YPdAuIn (110) surface [F4̄3m, no. 216], d_slab = 7.2 Å by HSE06 (remark: doubtful: it includes the strain energy of another functional's geometry) → surface energy 1.00 J/m²
CoNiSi₄ [Pmmn, no. 59], neutral interstitial hydrogen atom, 24-atom supercell, elemental reference states by PET-MAD-S 1.6 (machine-learned potential) → formation energy E_f 1.30 eV
Cu₆Zn₆In [C2/m, no. 12], neutral copper vacancy (site 2 of 2), 26-atom supercell, elemental reference states by PBEsol → formation energy E_f 0.98 eV
CaLa₄Zn₅ [P4/mmm, no. 123] by BLYP → electronic density of states near the Fermi level (within about 0.2 eV) 0.908 states/eV per atom